crystal  symmetry  theory  result  expt.
UPS  P4/nmm  PBEsol+D4  density of states within about 0.2 eV of the Fermi level 1.613 states/eV per atom; spin polarisation near the Fermi level 69.64 %; largest spin moment on one atom 1.616 μB  ordered moment = 1.6 μB (ZrSiS type, for U)
CuPtZn₃  C2/c, No. 15  HISS  density of states within about 0.2 eV of the Fermi level 0.230 states/eV per atom  -